DFT results

| crystal | symmetry | case | method | remark | result |
|---|---|---|---|---|---|
| TiCo₃ | R3̄m, rhombohedral | - | GGA-PBEsol | - | density of states within about 0.4 eV of the Fermi level 1.282 states/eV per atom; spin polarisation near the Fermi level -46.46 %; largest spin moment on one atom 1.059 μB |
| TiNbMo₂ | P4/mmm, tetragonal | - | AM05 | - | density of states within about 0.4 eV of the Fermi level 1.177 states/eV per atom |
| VPd₁₂ | Im3̄, cubic | Au_Pd defect, substituted fraction x = 1/24 | LDA | - | density of states within about 0.4 eV of the Fermi level 1.249 states/eV per atom |
| Fe₁₅Ni | Pm3̄m, cubic | - | r2SCAN+rVV10 | - | density of states within about 0.4 eV of the Fermi level 0.641 states/eV per atom; spin polarisation near the Fermi level -54.38 %; largest spin moment on one atom 2.821 μB |
| GeSi₆C | Amm2, orthorhombic | neutral Va_Si defect (next to 1 C), 64 atoms per supercell | HSE | - | density of states within about 0.4 eV of the Fermi level 0.079 states/eV per atom |
| MoAl₁₂ | Im3̄, cubic | vanadium-on-molybdenum substitution, substituted fraction x = 1/4 | GGA-PBEsol | doubtful | density of states within about 0.4 eV of the Fermi level 0.377 states/eV per atom |
| ordered Hf₀.₅Ti₀.₅WSi₂ | Pm, monoclinic | Sb_Si defect (site 1 of 4), substituted fraction x = 1/16 | LDA | - | density of states within about 0.4 eV of the Fermi level 0.430 states/eV per atom |
| Nb₈Fe₂PdSb₄ | C2, monoclinic | Mo_Nb defect, substituted fraction x = 1/16 | mTASK | - | density of states within about 0.4 eV of the Fermi level 0.639 states/eV per atom |
| Nb₅WC₂N₄ | P3m1, trigonal | neutral Va_Nb defect (site 4 of 5), 48 atoms per supercell | r²SCAN | - | density of states within about 0.4 eV of the Fermi level 0.262 states/eV per atom |
| CuGa₂Te₄ | I4̄2m, tetragonal | neutral Hᵢ defect, 35 atoms per supercell | r²SCAN | - | density of states within about 0.4 eV of the Fermi level 0.375 states/eV per atom |
| CuMnZrS₄ | Imma, orthorhombic | - | r²SCAN | - | density of states within about 0.4 eV of the Fermi level 0.289 states/eV per atom; spin polarisation near the Fermi level 87.77 %; largest spin moment on one atom 3.969 μB |
| Zr3TaC2N2 | R-3m | - | r²SCAN | - | density of states within about 0.4 eV of the Fermi level 0.291 states/eV per atom |
| YScRuAg | P4mm, tetragonal | neutral Bᵢ defect, 32 atoms per supercell | r2SCAN+D3(BJ)-ATM | - | density of states within about 0.4 eV of the Fermi level 0.550 states/eV per atom |
| Nb₆Mo₅Ru | Immm, orthorhombic | - | rev-vdW-DF2 | - | density of states within about 0.4 eV of the Fermi level 0.609 states/eV per atom |
| Y2PdAuAl4 | Amm2 | neutral Y vacancy (next to 10 Al, 2 Au, 3 Pd and 2 Y), 32-atom cell | HSE | - | density of states within about 0.4 eV of the Fermi level 0.311 states/eV per atom |
| ordered W₀.₁₂₅Mo₀.₈₇₅ | P4/mmm, tetragonal | neutral Mo_W defect, 32 atoms per supercell | mBEEF | - | density of states within about 0.4 eV of the Fermi level 0.623 states/eV per atom |